Computed values

* Y<sub>3</sub>AgZn<sub>3</sub> [C2/m]: r2SCAN Bader volume averaged over Y sites 18.6 Å³, Bader volume averaged over Ag sites 25.0 Å³, Bader volume averaged over Zn sites 25.7 Å³
* Ruddlesden–Popper Na<sub>2</sub>La<sub>2</sub>Ti<sub>3</sub>O<sub>10</sub>: r2SCAN G-modulus 67.4 GPa, Young modulus 173 GPa, transverse contraction ratio 0.29, calculated density 4.94 g/cm^3, bulk modulus 132 GPa, universal anisotropy factor A<sub>U</sub> 0.62
* BaBiTeO6 [P312]: r2SCAN D(E<sub>F</sub>) 0.20 per eV per atom
* BaSrLaBiO6 [Pc]: r2SCAN m<sub>e</sub>* along b 0.78 m0, effective electron mass at 6° to the a direction 1.1 m0, conduction-band effective mass at 6° from the normal to the (001) plane 1.3 m0
* ZnIn2SnO6 [R3]: r2SCAN+SOC valence-band spin splitting 6 meV, conduction-band spin splitting 0.00 meV
* Sn<sub>3</sub>SeS<sub>3</sub> [Cmcm]: r2SCAN+rVV10 absorption cross section per particle volume (C<sub>abs</sub>/V) for a small sphere immersed in water, 400 to 700 nm 9.9 μm²/μm³, absorption cross section per particle volume (C<sub>abs</sub>/V) for a small sphere immersed in water, 700 to 1350 nm 9.3 μm²/μm³
* CaPt<sub>5</sub>Ge<sub>2</sub> [Immm]: r2SCAN absolute value of the nuclear quadrupole coupling constant of germanium 46.7 MHz, highest ν<sub>NQR</sub>(Ge) 7.68 MHz
* rubidium tetraperoxoniobate [I-42m]: r2SCAN shortest O–O bond length 1.48 Å, nearest-neighbour Nb–O distance 2.00 Å, nearest-neighbour Rb–O distance 2.81 Å
* CaGdAgF6 [P-6]: HSE06 calculated E<sub>g</sub> 5.56 eV
* ZrMn<sub>4</sub>Al [F-43m]: r2SCAN Zr 4d PDOS per atom integrated over occupied states 3.3, Zr 4d-band center vs. E<sub>F</sub> (occupied states) -2.11 eV, Mn 3d PDOS per atom integrated over occupied states 5.8, Mn 3d-band center vs. E<sub>F</sub> (occupied states) -2.43 eV, Al 3p PDOS per atom integrated over occupied states 2.6, Al 3p-band center vs. E<sub>F</sub> (occupied states) -3.13 eV
* K<sub>2</sub>Mn<sub>2</sub>CrO<sub>6</sub> [C2]: r2SCAN+U nearest-neighbour Mn–O distance 1.88 Å, nearest-neighbour Cr–O distance 1.98 Å, nearest-neighbour K–O distance 2.60 Å
* Y<sub>6</sub>ScMg<sub>5</sub> [Immm]: r2SCAN intraband plasma frequency 2.32 eV, Fermi velocity v<sub>F</sub> (rms) 2.28 ×10⁵ m/s, λ × ρ<sub>0</sub> 22.7 ×10⁻¹⁶ Ω m², smallest principal plasma frequency 2.22 eV, maximum plasma energy ħω_p 2.47 eV, ρλ along the most favorable axis 19.7 ×10⁻¹⁶ Ω m²
* CsRb<sub>2</sub>AuO [P4/mmm]: r2SCAN+rVV10 interband absorption edge 0.38 eV, solar absorptivity of the opaque material 88 %, visible transmittance T<sub>vis</sub> at a film thickness of 10 nm 91 %, hyperbolic bandwidth 0.00 eV, ⟨ε<sub>2</sub>^inter⟩ (800–2500 nm) 0.96
* C<sub>16</sub>H<sub>14</sub>Ag<sub>2</sub>CuN<sub>6</sub> [C2/c]: r2SCAN+rVV10 shifted to the HSE06 gap long-wavelength limit of the optical refractive index n<sub>∞</sub> 1.73, optical permittivity ε<sub>opt</sub> 3.01, refractive index n (λ = 589 nm) 1.77, long-wavelength birefringence 0.213, birefringence at a wavelength of 589 nm 0.242, Abbe number 26
* Zn2Ta2O7 [C2/m]: r2SCAN shifted to the HSE06 gap n(589 nm) at 6° from the a axis 1.92, refractive index at 589 nm nearly normal to the ab plane 1.95, refractive index along the b axis at 589 nm 2.01
* NaNpO2(CO3) [Pmn21]: r2SCAN+U magnetization 0.20 T
* Ca2Ge2Bi [P4/mbm]: r2SCAN+rVV10 real dielectric function ε<sub>1</sub>(633 nm) -1.1, imaginary part of the dielectric function at 633 nm 26
* GdSbI<sub>6</sub> [C2]: r2SCAN+rVV10 zz component of the Gd electric-field-gradient tensor in its principal axis system 0.62 ×10²¹ V/m², quadrupole asymmetry parameter for gadolinium 0.60, absolute value of the nuclear quadrupole coupling constant of gadolinium 19.2 MHz, highest ν<sub>NQR</sub>(Gd) 10.1 MHz, zz component of the Sb electric-field-gradient tensor in its principal axis system -1.27 ×10²¹ V/m², quadrupole asymmetry parameter for antimony 0.36
* TaNb<sub>2</sub>VSe<sub>8</sub> [R3m]: r2SCAN+rVV10 ΔE<sub>f</sub> -0.94 eV atom⁻¹
* MgCu<sub>4</sub>Al [F-43m]: r2SCAN (remark: metallic, and in good metals electrons carry most of the heat) bulk-to-shear modulus ratio 3.06, longitudinal speed of sound 5.30 km/s, transverse wave speed c<sub>T</sub> 2.53 km/s, mean acoustic wave velocity 2.84 km/s, Debye characteristic temperature 357 K, theoretical minimum κ<sub>L</sub> 1.0 W m⁻¹ K⁻¹
* KSmP<sub>2</sub>S<sub>7</sub> [P2<sub>1</sub>/c]: HSE06 (remark: 4f levels left out) calculated min. direct gap 3.76 eV
* Sr2LaRuO6 [P21/c]: r2SCAN electron effective mass for density of states calculations 2.2 m0, effective density of states for electrons at T = 300 K 8.4e+19 cm⁻³, splitting between the lowest CB and the next like-spin CB 0.27 eV, hole effective mass m<sub>h</sub>* 3.8 m0, effective hole mass for density of states calculations 5.3 m0, N<sub>v</sub> at 300 K 3.1e+20 cm⁻³
* cubic indium zinc sulfide: r2SCAN pressure derivative of the band gap 79.4 meV/GPa, calculated volume deformation potential of the band gap a<sub>V</sub> -6.23 eV, calculated direct band gap deformation potential ∂E<sub>g</sub>,dir/∂ln V -6.71 eV, bulk modulus 78.5 GPa
* Ca2YGa6 [P6/mmm]: r2SCAN bulk modulus 61 GPa